Calculated properties

- (100)-oriented Si₀.₅Ge₀.₅ with a bare surface (tilted dimers, p(2×2) superstructure), N atom (bonded to 2 C and Si) of intact adsorbed SiMe2(NMe2)2, adsorption density 0.82 nm⁻²: r²SCAN+rVV10 (remark: one random arrangement of the alloy; at best metastable, as a reacted form is lower) N–C bond length 1.45 angstrom, N–Si bond length 1.72 angstrom, Δz above the uppermost heavy atom of the adsorbate-free surface 4.0 angstrom